Calculated properties

r²SCAN predicts that S replacing Si at the Σ3 (112)[11̄0] symmetrical tilt grain boundary in C1 CoSi₂ (solute replacing Si at 1.4 Å from the GB plane, coverage of 1 atom per 1.04 nm²) (remark: not checked against measurements) has a segregation energy relative to a substitutional site in bulk CoSi₂ (negative = favorable segregation) of -0.02 eV.
r²SCAN predicts that S substituting for Co at the coincidence interface of Si-terminated CoSi2(111) with Ti(0001) (one solute atom per 0.86 nm², matched at 7:12 surface cells, rotated by 10.9°, Ti strained by -2.2% and -2.2%) (remark: not checked against measurements; an idealized interface, with no sites tried inside the Ti; the partner has distorted; a lower, rearranged form isn't counted; the host has moments that may be an artifact; the interface was relaxed in a higher electronic state) has an impurity segregation energy at the most favourable site with respect to a substitutional lattice site in bulk CoSi₂ (negative = exothermic) of -0.04 eV.
r²SCAN gives Cu substituting for Co at the coincidence interface of Si-terminated CoSi2(111) with N-terminated WC-type TaN(0001) (0.86 nm² of interface per solute atom, surface cell ratio 7:12, relative rotation 10.9°, residual TaN strain -2.2% / -2.2%) (remark: not checked against measurements; an idealized interface, with no sites tried inside the TaN; a lower structure may exist; the clean interface may be only metastable) an impurity segregation energy at the most favourable site with respect to a substitutional lattice site in bulk CoSi₂ (negative = exothermic) of -0.20 eV.
r²SCAN gives Si substituting for Co at the coincidence interface of Si-terminated CoSi2(111) with Si-terminated 3C-SiC(111) (substituting on the most open Co site, one antisite atom per 1.10 nm², matched at 9:13 surface cells, rotated by 13.9°, SiC strained by 1.5% and 1.5%) (remark: not checked against measurements; an idealized interface, with no sites tried inside the SiC) a segregation energy relative to a substitutional site in bulk CoSi₂ (negative = favorable segregation) of -0.01 eV.
r²SCAN gives P replacing Si at the coincidence-lattice interface between Si-terminated CoSi₂(111) and β-Si₃N₄(0001) (0.49 nm² of interface per solute atom, surface cell ratio 4:1, relative rotation 0°, residual Si₃N₄ strain -1.2% / -1.2%) (remark: not checked against measurements; an idealized interface, with no sites tried inside the Si3N4) an impurity segregation energy at the most favourable site with respect to a substitutional lattice site in bulk CoSi₂ (negative = exothermic) of 0.03 eV.
r²SCAN predicts that P incorporated on the Si sublattice where Si-terminated CoSi₂(111) meets Ru(0001) in a coincidence lattice (in place of silicon at 2.5 Å from the interface, solute coverage of one atom per 0.86 nm², 7 surface cells matched to 13, twisted by 5.2°, ruthenium under 2% and 2% strain) (remark: not checked against measurements; an idealized interface, with no sites tried inside the Ru) has a segregation energy relative to a substitutional site in bulk CoSi₂ (negative = favorable segregation) of 0.11 eV.